r²SCAN gives Nb3Be3Ga2 in Cmcm an unscreened plasma energy of the conduction electrons of 3.02 eV, a minimum Drude plasma frequency over polarization directions of 2.66 eV, a lowest-energy plasmon of 19.04 eV, a total solar absorptance of an opaque surface of 46 %, a visible transmittance T_vis at a film thickness of 10 nm of 25 % and a width of the photon-energy range with hyperbolic dispersion of 0.00 eV.